orthorhombic SrZr2N3 [#62], (101) face | RPBE (remark: relaxed again into space group Cmcm, with a volume 19% larger than its try's) | RPBE ΔE_ads(*O): -1.547 eV
Li5InSn [R3m], (0001) surface | RPBE | RPBE ΔE_ads(*O): -1.16 eV | CO adsorption energy using the revised PBE functional of Hammer, Hansen and Nørskov: -0.50 eV | DFT-RPBE adsorption energy of atomic oxygen minus that of CO: -0.66 eV
FeB-type HfSi, (210) face | RPBE | RPBE ΔE_ads(*O): -1.31 eV
tetragonal Y5Si2B8 [#127], (001) face | RPBE | RPBE ΔE_ads(*O): -2.75 eV